Calculated properties

[LAK on r²SCAN geometries] a-InGaZnO (In:Ga:Zn = 1:3:2), O atom (bonded to 2 Ga and 1 Zn; 3.31 Å from the defect) at an O vacancy holding two H (charge +2; as one H on metal and a hydroxyl; the missing O was bonded to 1 Ga and 3 Zn; nearest metals Ga at 1.7 Å, Zn at 2.1 Å, Zn at 2.2 Å, Zn at 2.7 Å and Ga at 3.0 Å) (remark: such values missed their lab check; a learned potential made the glass; includes a lasting rearrangement of the glass): oxygen-17 quadrupolar coupling C_Q = 5.74 MHz
[optB88-vdW//r²SCAN+rVV10] model SiOCH: methylated a-SiO2, 2.8 Si-CH3 nm⁻², 1.4 OH nm⁻², inhibitor layer of octylphosphonic acid (bound by OctPO3H2 + OH* → PC8H18O3* + H2O), 1.45 nm² surface unit cell (remark: r2SCAN+rVV10 missed its lab check on layers' densities and losses; another form might fill its gaps; one patch of a glass that a learned potential made; the slab may have a lower form): θ_sat, until sites run out or further molecules gain over 0.7 eV less than the first = 0.7 molecules per nm²